HfZr2 [P6/mmm, no. 191], (10-11) slab, 10.0 Å film; HSE12s+SOC; average DOS within approximately ±0.2 eV of the Fermi level: 1.085 states/eV per atom
Mg4Ag5Bi [P4/mmm, no. 123], (110) slab, 7.1 Å film; r²SCAN; E_surf: 0.73 J/m2
In8GaBi2 [Immm, no. 71], (001) slab, 8.1 Å film; HSE06; average DOS within approximately ±0.2 eV of the Fermi level: 0.500 states/eV per atom
K2Mn3S4 [P2/c, no. 13]; r²SCAN (remark: not the ground state); maximum local spin moment: 4.391 Bohr magnetons
TiNb5C2N4 [P1, no. 1], O(C) (next to 6 Nb), 1 in 8; r²SCAN (remark: doubtful); energy of substitution: -2.72 eV
Hf3Ti2S2Se8 [P3m1, no. 156]; HSE06+D3(BJ); calculated largest gap near EF: 0.498 eV; calculated HOMO-LUMO energy gap ΔEHL: 0.498 eV
CsHg2GaTe4 [I222], (001) surface, 14.1 Å film; HSEsol; E_vac − E_CBM: 3.64 eV
KZn4P3 [R-3m, no. 166], Se(P) (6-fold site), 1 in 12; LDA (remark: doubtful: it includes the strain energy of another functional's geometry); energy of substitution: -0.11 eV